DFT results

## monolayer SnSe2 stacked on monolayer PtTe2
HSE06 with r2SCAN's spin-orbit shift results
remark: unreliable, as it has next to no gap
theoretical E_g(PtTe2): 0.646 eV
theoretical E_g(SnSe2): 1.45 eV